r²SCANh gives triclinic Ag2Hf(PO4)2 (space group P-1) (no spin) a ΔEf of -2.30 eV/atom.
r²SCAN predicts that a neutral C vacancy in α-Ta2C (space group P-3m1) has a total magnetic moment change ΔM upon vacancy formation of 0.00 μ_B.
r²SCAN predicts that the (041) surface of Sr8Ga8O19 (space group Cm) (remark: may be polar) has an E_surf of 1.10 J/m2.
r²SCAN gives the (010) facet of triclinic Y15Ag16RhSe32 (space group P1) an E_surf of 0.53 J/m2.